Relaxed structures from a DFT study of the aqueous cleavage of the Si-Si bond of SiHF2-SiH3 (a cluster model of silicon) by NH2O⁻; 3 further explicit waters

They can include metastable forms and fragments. Learned potentials proposed many of the starting structures.

The reactants' complex (2 F, 12 H, 1 N, 4 O and 2 Si atoms, charge -1, singlet), relaxed in B3LYP-D4 in a continuum of water:
21
pbc="F F F"
F -0.678 0.983 1.376
Si 0.639 0.045 1.5
F 1.6 0.535 0.293
Si 1.692 0.468 3.555
O -1.349 -0.524 -1.542
N -1.175 0.866 -1.83
O 1.21 0.817 -3.164
O 0.761 -1.849 -2.138
O -3.108 -0.783 0.311
H 0.224 -1.336 1.198
H 0.767 0.085 4.65
H 2.019 1.913 3.643
H 2.932 -0.344 3.631
H -1.195 1.374 -0.939
H -2.011 1.185 -2.333
H 1.369 -0.124 -2.954
H 0.325 0.968 -2.702
H 1.229 -2.038 -1.312
H -0.078 -1.314 -1.863
H -2.394 -0.683 -0.423
H -2.781 -0.243 1.044

The products' complex (2 F, 12 H, 1 N, 4 O and 2 Si atoms, charge -1, singlet), relaxed in B3LYP-D4 in a continuum of water:
21
pbc="F F F"
F -0.729 -2.729 -0.164
Si 0.791 -1.969 -0.461
F 2.301 -1.206 -0.777
Si -2.436 0.597 1.592
O -0.025 -0.994 -1.59
N 0.59 0.119 -2.248
O 0.9 -1.458 1.143
O 1.291 1.263 1.667
O 0.335 2.37 -0.713
H 1.363 -3.271 -0.876
H -2.082 1.926 2.146
H -1.756 -0.466 2.371
H -3.905 0.405 1.688
H 1.576 -0.122 -2.397
H 0.43 1.569 -1.319
H 0.129 -1.709 1.674
H 0.153 0.132 -3.174
H -2.024 0.518 0.172
H 1.184 0.303 1.493
H 0.951 3.027 -1.072
H 0.961 1.693 0.845

An intermediate (2 F, 12 H, 1 N, 4 O and 2 Si atoms, charge -1, singlet), relaxed in B3LYP-D4 in a continuum of water:
21
pbc="F F F"
F -0.277 -0.155 -3.738
Si -0.142 0.181 -2.038
F -1.66 0.864 -2.047
Si 0.092 -2.143 -1.69
O -0.006 0.444 -0.247
N -0.033 1.796 0.222
O 1.853 -0.546 1.595
O 0.521 1.639 2.928
O -1.813 -0.796 1.406
H 0.916 1.199 -2.289
H 0.331 -2.582 -0.289
H -1.136 -2.844 -2.167
H 1.222 -2.667 -2.51
H 0.684 2.308 -0.307
H -0.934 2.194 -0.065
H 1.266 -0.33 0.837
H 1.558 0.103 2.265
H 0.263 1.759 1.966
H -0.275 1.288 3.355
H -1.151 -0.376 0.805
H -1.28 -1.335 2.008

An intermediate (2 F, 12 H, 1 N, 4 O and 2 Si atoms, charge -1, singlet), relaxed in B3LYP-D4 in a continuum of water:
21
pbc="F F F"
F -0.549 1.307 -2.047
Si 0.937 1.198 -1.101
F 2.434 1.048 -0.15
Si -0.26 2.008 0.763
O -0.888 -2.011 -0.249
N -0.567 -1.89 1.138
O 0.983 -0.471 -1.436
O -2.767 -0.263 -1.454
O 2.058 -1.002 1.779
H 1.63 2.1 -2.055
H -1.422 1.132 1.088
H -0.826 3.357 0.465
H 0.544 2.144 2.01
H -0.699 -2.828 1.526
H -1.301 -1.306 1.552
H -0.187 -1.487 -0.716
H 1.805 -0.889 -1.135
H -2.272 -0.943 -0.953
H -2.061 0.36 -1.719
H 2.267 -0.274 1.164
H 1.142 -1.29 1.529

An intermediate (2 F, 12 H, 1 N, 4 O and 2 Si atoms, charge -1, singlet), relaxed in B3LYP-D4 in a continuum of water:
21
pbc="F F F"
F -0.446 -2.529 -1.702
Si 0.266 -0.957 -1.266
F 0.991 -0.838 -2.847
Si -1.793 0.038 -2.002
O -0.509 -1.039 0.451
N 0.354 -1.437 1.472
O 1.02 0.629 -0.797
O 0.508 0.859 3.047
O -0.18 2.276 0.855
H 1.464 -1.722 -0.702
H -1.82 1.54 -2.07
H -2.185 -0.374 -3.395
H -3.018 -0.292 -1.196
H 1.257 -1.736 1.049
H 0.514 -0.64 2.142
H 1.443 1.045 -1.561
H -0.043 -2.239 1.983
H 0.288 1.476 2.298
H 1.402 1.107 3.328
H 0.217 3.151 0.74
H 0.271 1.683 0.173

An intermediate (2 F, 12 H, 1 N, 4 O and 2 Si atoms, charge -1, singlet), relaxed in B3LYP-D4 in a continuum of water:
21
pbc="F F F"
F 1.197 2.843 0.021
Si -0.299 2.107 0.404
F -1.747 1.277 0.801
Si 2.406 -2.385 2.291
O 0.61 0.637 0.52
N 0.006 -0.601 0.747
O -0.961 2.511 -1.088
O -2.353 0.588 -2.456
O -0.854 -1.566 -1.721
H -0.455 2.977 1.587
H 3.074 -1.782 3.527
H 2.14 -3.768 2.886
H 3.692 -2.752 1.551
H -0.823 -0.498 1.349
H 0.746 -1.231 1.239
H -0.358 3.002 -1.667
H -2.34 0.815 -3.398
H -1.879 1.328 -2.003
H -0.292 -1.025 -0.171
H -0.121 -1.67 -2.346
H -1.389 -0.807 -2.071

An intermediate (2 F, 12 H, 1 N, 4 O and 2 Si atoms, charge -1, singlet), relaxed in B3LYP-D4 in a continuum of water:
21
pbc="F F F"
F -0.555 2.534 -0.044
Si -0.485 0.814 0.198
F -0.277 -0.965 0.298
Si -2.213 0.839 1.864
O -1.732 0.554 -1.062
N -1.345 -0.118 -2.265
O 0.801 0.764 -1.298
O 1.937 -2.14 1.149
O 3.045 -0.67 -0.874
H 0.715 0.965 1.11
H -2.928 -0.465 2.074
H -1.712 1.191 3.238
H -3.326 1.823 1.636
H -1.646 -1.095 -2.178
H -1.913 0.294 -3.01
H 0.24 0.305 -2.009
H 1.624 0.223 -1.142
H 2.154 -1.823 2.039
H 1.074 -1.714 0.928
H 2.786 -1.221 -0.094
H 3.758 -0.095 -0.555

A reactant or product on its own (2 F, 3 H, 1 N, 1 O and 1 Si atoms, singlet), relaxed in B3LYP-D4 in a continuum of water:
8
pbc="F F F"
N 0.147 0.066 -1.464
O -0.003 0.8 -0.216
Si -0.102 -0.155 1.102
F 1.194 -1.085 1.24
F -1.32 -1.187 0.972
H 0.984 0.482 -1.885
H -0.642 0.392 -2.03
H -0.26 0.686 2.282
